Calculated properties

compound; space group; system; method; mean transverse strain ε_trans [%]
ordered Mg0.5Zn0.5O; P4/mmm; [110] axis strained uniaxially by -2.4%; PBE; 0.834
ordered Cd0.5Hg0.5S; P-4m2; [110] axis strained uniaxially by +1%; PBEsol; -0.430